DFT results

Compound	Space group	Case	Method	Remark	Result
aqueous [SnF3(OH)2(H2O)]⁻	-	octahedral, singlet	B3LYP-D4/C-PCM with no outer waters	-	shortest bond length from Sn to F 2.013 Å; longest bond length from Sn to F 2.028 Å; bond length from Sn to hydroxide 2.016 Å; bond length from Sn to water 2.290 Å
gas-phase reaction SiF3(OMe) → SiHF3 + HCHO	-	-	CCSD(T)//PBE0-D3(BJ)	not checked against measurements	reaction enthalpy at 298 K 197.8 kJ/mol
dissociation of gaseous TiCl₃(OH) into TiCl₃ and OH	-	-	CCSD(T)//ωB97X-D3(BJ)	not checked against measurements; some of this molecule's thresholds have a large triples correction	bond dissociation energy at 0 K 4.54 eV
a free-standing (001) film of 6 cation layers cut from tetragonal (P42/nmc) HfO2	-	indexed on a 3.6 × 3.6 × 5.2 Å cell, with 2 × (O replaced by NH) on each face per 25 Å² cell	one-shot HSE06 on r2SCAN+rVV10 orbitals and geometries	not checked against measurements; it may have no barrier to the lower form; sensitive to the arrangement of H; only metastable; the k-mesh can miss a band edge	electron affinity (from the bulk band edge, mean of both faces) 0.81 eV
gaseous Ru(OMe)3⁺	-	triplet, cation of: trimethoxoruthenium	B2GP-PLYP-D3(BJ)//ωB97X-D3(BJ)	the singlet is spin-contaminated, so the true gap may differ much	electronic energy of the singlet relative to the triplet 0.31 eV
AlN(10-10), with one NH2 on each top Al and one H on each top N	-	band of the C-H stretch of CH2 bonded to C and N (the highest in wavenumber of 3 such; one mode per cell) at the reacting site after the step N-H* + Hf(NEtMe)4 → N-Hf(NEtMe)3* + HNEtMe, 0.9 nm² cell	rev-vdW-DF2	not checked against measurements; the product may have lower forms	infrared intensity (per cell, field normal to the surface) 14 km/mol
FSG (SiOF) with 7 at.% F (modeled as Si₃₆F₈O₆₈)	-	one H2 molecule, single-cell bottleneck in a ring containing 8 silicon and 8 oxygen atoms, center-to-nearest-atom distance 2.4 Å in the pristine glass, closest approach 2.51 Å between H and O	transition-state theory on r2SCAN+rVV10	not checked against measurements; the glass is a bond-switching model; uncertain by an order of magnitude or more; a real film may be far more permeable	log10 of the permeability in mol/(m s Pa) (that cell's, dilute gas, 25 °C) -15.3; log10 of the permeability in mol/(m s Pa) (that cell's, dilute gas, 200 °C) -14.1; log10 of the permeability in mol/(m s Pa) (that cell's, dilute gas, 400 °C) -13.5; log10 of the permeability in mol/(m s Pa) (that cell's, dilute gas, 900 °C) -12.7
TiAl₂	Cmmm	Ti on the Al site, 2b Wyckoff site of Al, a shorter than b	r²SCAN	it's magnetic in only some functionals	relaxation volume (216-site supercell) 3.6 Å³; distance from the defect atom to the nearest Al atom 2.78 Å; Bader charge of the Ti defect atom 0.77 e; local magnetic moment of the Ti defect atom along the cell's 0.81 μB
a-In–Ga–Zn–O with cation ratio In:Ga:Zn = 1:1:4	-	O atom (bonded to 1 In, 1 Ga and 2 Zn; to 1 Ga and 2 Zn without the defect; 3.29 Å from the defect) at an O vacancy (charge 0; the missing O was bonded to 1 In, 1 Ga and 1 Zn; nearest metals Ga at 1.4 Å, Zn at 1.5 Å, In at 2.8 Å, Ga at 3.3 Å and Zn at 3.5 Å)	HSE06 on r2SCAN geometries	such values missed their lab check; a learned potential made the glass	quadrupole coupling C_Q of ¹⁷O -3.28 MHz
NiAl	Pm-3m	free-standing 0.72 nm thick (100) film, 5 atomic layers, both faces Al-terminated, with 6.1 F atoms/nm² adsorbed in an ordered layer on the top face, 300 K, current along [011]	r²SCAN	not checked against measurements	ballistic conductance per width 7.49 G₀/nm; ballistic conductance per cross-sectional area 0.811 ×10¹⁵ S/m²; ratio to the bulk's ballistic conductance per area 0.789; ratio to the bulk's conductivity (at the same constant relaxation time) 0.857
monoclinic zirconium dioxide	P2₁/c	Si-on-Zr substitution next to an O self-interstitial, charge state 0	r²SCAN	such values missed their lab check, which had only other elements	initial-state Zr 3d binding-energy shift from the perfect crystal (one atom 3.2 Å from the defect's centre, the lower in value of 2 sorts there) 0.04 eV; initial-state Zr 3d binding-energy shift from the perfect crystal (one atom 3.2 Å from the defect's centre, the higher in value of 2 sorts there) 0.22 eV; initial-state Zr 3d binding-energy shift from the perfect crystal (one atom 3.6 Å from the defect's centre) 0.13 eV; initial-state Zr 3d binding-energy shift from the perfect crystal (one atom 3.8 Å from the defect's centre, the lower in value of 2 sorts there) -0.30 eV; initial-state Zr 3d binding-energy shift from the perfect crystal (one atom 3.8 Å from the defect's centre, the higher in value of 2 sorts there) -0.02 eV
the Σ3 (774)/(558)[1-10] asymmetric tilt grain boundary in bcc Nb	-	-	PBEsol + Landauer transport	the same calculation in r2SCAN missed its lab check; may depend on the cell's size	specific resistance 0.684 fΩ m²; mean electron reflection probability (incident from the (774) grain) 56.2 %; mean electron reflection probability (incident from the (558) grain) 56.5 %; Landauer conductance per area 0.8245 ×10¹⁵ S/m²
a-In–Ga–Zn–O with cation ratio In:Ga:Zn = 3:1:1	-	O atom (bonded to 2 In and 1 Ga; to 3 In and 1 Ga without the defect; 2.33 Å from the defect) at an O vacancy (charge 0; the missing O was bonded to 2 In and 1 Ga; nearest metals Ga at 1.6 Å, In at 1.9 Å, In at 2.6 Å, In at 3.5 Å and In at 3.7 Å)	LAK on r2SCAN geometries	such values missed their lab check; a learned potential made the glass; it may ionize in a larger cell	quadrupole coupling C_Q of ¹⁷O 3.63 MHz
Mn in fcc Cu at the Σ = 11 symmetric tilt boundary, GB plane (332), rotation axis [1-10]	-	A = 1.20 nm² per solute	r²SCAN	not checked against measurements	free-surface segregation energy from a substitutional site in bulk Cu (negative if bound) (solute at its most stable site on either fracture surface) -0.17 eV
fluorine substituting for oxygen in amorphous indium gallium oxide with In:Ga = 2:1	-	charge -1, as a fluoride ion, with two electrons trapped near it, with F bonded to Ga at 1.92 Å, In at 2.28 Å, In at 2.45 Å	r²SCAN	a learned potential made the glass; in a larger cell the conduction band may take its electrons	highest harmonic wavenumber of the defect's atoms, with the host held 382 cm-1; Bader charge of that F -0.79 e
Pt₃Zr₅	P6₃/mcm	cell and coordinates from the r²SCAN meta-GGA	r2SCAN + spin-orbit coupling	-	ballistic conductance per area (across the (0001) plane) 0.333 ×10¹⁵ S/m²; ballistic conductance per area (across the (10-10) plane) 0.234 ×10¹⁵ S/m²; ballistic conductance per area (across the (11-20) plane) 0.233 ×10¹⁵ S/m²; ballistic conductance per area (across the (10-11) plane) 0.322 ×10¹⁵ S/m²
a-InZnO (In:Zn = 1:2)	-	Zn atom (bonded to 4 O; 3.57 Å from the defect) at an O vacancy (charge +2; the missing O was bonded to 2 In and 2 Zn; nearest metals In at 2.2 Å, Zn at 2.3 Å, Zn at 2.4 Å, In at 2.6 Å and Zn at 3.4 Å)	HSE06 on r2SCAN geometries	such values missed their lab check; a learned potential made the glass; includes a lasting rearrangement of the glass	quadrupole coupling C_Q of ⁶⁷Zn -27.6 MHz
reaction RhCp(CO)2* → Rh(CO)2* + (Cp)* on Rh(111) precovered with 5.7 NH per nm²	-	surface cell area 1.57 nm²	rev-vdW-DF2	this method missed its lab check on clean surfaces' barriers; the barrier may be too high, as the path starts above the reactants' lowest state; DFT didn't follow the whole path; the clean surface's value is doubtful; it binds differently on the clean surface	energy of the transition state less that on the clean surface, both relative to the gas 1.33 eV
SiH₂Cl₂* ⟶ SiHCl₂* + H* at the Ni-terminated (100) facet of δ-phase Ni₂Si (lattice constants b < a < c)	-	-	optB88-vdW//rev-vdW-DF2	not checked against measurements	reaction energy (each species adsorbed separately) -0.08 eV
otherwise H-covered Si(110)	-	reaction F* + H* → HF(g) (recombinative desorption) at two bonded surface atoms (Si-F and Ge-H), 1.25 nm² cell	HSE06-D3(BJ)//r2SCAN+rVV10	its k-points omit Γ, so the gap may be too wide	lowest unoccupied level of the slab (after the step, with any gaseous product gone, relative to vacuum) -3.92 eV
a-InZnO (In:Zn = 1:3)	-	Zn atom (bonded to 4 O; 2.95 Å from the defect) at an O vacancy holding one H (charge -1; as H on metal; the missing O was bonded to 4 Zn; nearest metals Zn at 1.3 Å, Zn at 1.7 Å, Zn at 1.7 Å, Zn at 2.8 Å and In at 3.3 Å)	r²SCAN	such values missed their lab check; a learned potential made the glass; it may ionize in a larger cell; metals trap two of the electrons, and in HSE06 such forms are almost never as stable as charge +1; includes a lasting rearrangement of the glass; the sign means little, as η is near 1	quadrupole coupling C_Q of ⁶⁷Zn -10.1 MHz; field-gradient asymmetry η 0.90
magnesium oxide	Fm-3m	S-on-O substitution, spin magnetic moments of 1 and 0 μB in charge states +1 and 0, respectively	HSE	the carrier changes its orbital on the way; such barriers missed their lab check, and real ones can be far lower	Marcus capture barrier (hole capture at charge 0) 0.03 eV
clean Mo(110)	-	tetrakis(dimethylamido)hafnium adsorbed on a full inhibitor layer of trimethoxy(propyl)silane (bound by Si(nPr)(OMe)3 → SiC5H13O2* + CH2O* + ½ H2; 2.0 per nm²), 1.54 nm² supercell	transition-state theory on r2SCAN+rVV10	not checked against measurements; with estimated vibrations	Arrhenius activation energy of molecular desorption (250 °C) 0.67 eV; log10 of the prefactor of molecular desorption in s⁻¹ (250 °C) 19.1; log10 of the rate constant of molecular desorption in s⁻¹ (150 °C) 11.0; log10 of the rate constant of molecular desorption in s⁻¹ (250 °C) 12.6
Al(C5H5)(N(CH₃)₂)2* decomposition to Al(N(CH₃)₂)2* and C5H5* on the Al/Ir-terminated IrAl(110) slab	-	-	harmonic transition-state theory on optB88-vdW//rev-vdW-DF2	the same calculation in rev-vdW-DF2 missed its lab check on barriers; the barrier may be too low, as DFT didn't follow the whole path	log10 of the forward rate constant in s⁻¹ (200 °C) 8.7; log10 of the forward rate constant in s⁻¹ (300 °C) 9.6; log10 of the forward rate constant in s⁻¹ (400 °C) 10.2; log10 of the backward rate constant in s⁻¹ (300 °C, per site at unit coverages) 4.3; log10 of the reaction probability per collision from the gas (300 °C) 0.0
the gas-phase dissociative ionization e⁻ + Si(NEt2)(OMe)3 → Si(NEt2)(OMe)2 + OCH3⁺ (rearranged) + 2 e⁻	-	-	r2SCAN-D4//ωB97X-D3(BJ)	not checked against measurements	thermochemical threshold energy at 0 K 12.33 eV
tetragonal (P42/nmc) ZrO₂ co-doped with La on 6.25% and Ce on 3.12% of the cation sites, with compensating vacancies on 1.56% of the O sites	-	fully relaxed, single Zr₂₉La₂CeO₆₃ SQS	r²SCAN	the same calculation in r2SCAN+rVV10 missed its lab check	energy relative to the polar Pca21 phase 0.9 meV per formula unit
Ge(100)-(2×1), with one H on each dimer atom	-	band of the skeletal bend at N bonded to two C and Hf (mixed with the torsion of CH3 bonded to C; skeletal bend at Hf bonded to Ge and three N; the 3rd highest in wavenumber of 3 such; one mode per cell) at the reacting site after the step Ge-H* + Hf(NEtMe)4 → Ge-Hf(NEtMe)3* + HNEtMe, 1.3 nm² cell	r2SCAN+rVV10	not checked against measurements; this method's intensities are noisy on Si and Ge, and weak ones by twofold or more; the product may have lower forms	infrared intensity (per cell, field normal to the surface) 1.6 km/mol
the reaction SiF3I* → SiF2I* + F* on Si/Ti-terminated C54-TiSi2(131) (axes a < b < c)	-	-	rev-vdW-DF2	not checked against measurements	reaction energy (each species adsorbed separately) -1.93 eV
amorphous In-Ga-Zn oxide (In:Ga:Zn = 1:3:2)	-	Ga atom (neighbours O at 1.87, 1.89 and 1.90 Å; H at 1.56 Å; nearest metal Ga at 2.93 Å; 1.56 Å from the defect) at an O vacancy holding two H (charge +2; as one H on metal and a hydroxyl; the missing O was bonded to 1 In, 1 Ga and 2 Zn; nearest metals Ga at 1.7 Å, Zn at 2.1 Å, Zn at 2.3 Å, In at 2.8 Å and Ga at 3.5 Å)	r²SCAN	such values missed their lab check; a learned potential made the glass	quadrupole coupling C_Q of ⁷¹Ga 19.5 MHz; field-gradient asymmetry η 0.79
reaction [Co(NH₃)₂(H₂O)₄]²⁺ ⇌ [Co(NH₃)₂(OH)(H₂O)₃]⁺ + H⁺ in aqueous solution	-	-	ωB97M-V/SMD//B3LYP-D4 with no outer waters and a literature proton hydration energy	this method missed its lab check; the method's mean absolute error on like measurements is 4.1 log units	pKa at 25 °C 9.5; standard Gibbs energy of reaction at 25 °C 54.5 kJ/mol
Hf₀.₅Zr₀.₅O₂ in the polar orthorhombic Pca2_1 structure with Y replacing 6.25% and Sc replacing 6.25% of the cations, charge-balanced by vacancies on 3.12% of the O sites	-	no applied stress, random alloy modelled by one Hf₁₄Zr₁₄Y₂Sc₂O₆₂ SQS, single-domain, axis convention: 1 the longest axis, 3 parallel to P on the fluorite-referenced branch	r²SCAN	not checked against measurements; the polar phase is strongly distorted; functionals disagree widely	piezoelectric constant d33 9.2 pm/V; piezoelectric constant d33,f of a clamped film (along c) 6.43 pm/V
gas-phase dissociation WCl5(SMe2)⁺ → WCl4(SMe2)⁺ + Cl	-	-	ωB97M-V//ωB97X-D3(BJ)	not checked against measurements; far from the other functionals	dissociation energy at 0 K 1.96 eV